## cubic Al4As3Bi [P-43m, no. 215], lattice fixed to that of Ga4As3Bi
GW (G0W0 from r2SCAN) results
calculated band gap: 1.14 eV

## SrSb [Immm]
optB88-vdW results
calculated band gap: 0.00 eV

## tetragonal HfGaAl [P4/nmm, no. 129]
LAK results
calculated band gap: 0.00 eV

## trigonal HfZrPtSe6 [P3m1, no. 156], ε_biax = +1% in the (0001) plane
HSE06 results
calculated band gap: 0.56 eV

## rhombohedral Cs2Na2CdP2 [R-3m, no. 166]
PBEsol+D3(BJ) results
calculated band gap: 0.79 eV

## tetragonal InGa4P3As2 [I-4m2, no. 119]
r2SCAN results
calculated band gap: 1.30 eV

## orthorhombic ordered ZrAl0.5In0.5 [Pmmm, no. 47]
HSE06 results
calculated band gap: 0.00 eV

## CsAgH2I4 [I422]
TPSSh results
calculated band gap: 1.79 eV

## trigonal ZrSn2S4Se2 [P3m1, no. 156], -3% uniaxial deformation along [11-20]
optB88-vdW results
calculated band gap: 0.36 eV

## LaIrIn3 [I4mm]
LDA results
calculated band gap: 0.00 eV

## tetragonal LiYS2 [I-42d, no. 122]
GW (G0W0 from r2SCAN) results
calculated band gap: 4.72 eV

## AlBP2 [Pmn21]
PBEsol results
calculated band gap: 0.38 eV

## β-CoAl
PBEsol results
calculated band gap: 0.00 eV
expt.: band gap = 0 eV (metallic, no gap)

## Cd2Zn3Se4Te [R3m]
HSE06 results
calculated band gap: 0.75 eV

## trigonal TiNbP2 [P-3m1, no. 164], lattice fixed to that of TiWP2
HISS results
calculated band gap: 0.00 eV

## orthorhombic GeAsSe [Pnna, no. 52]
DD-PBE0 results
calculated band gap: 2.08 eV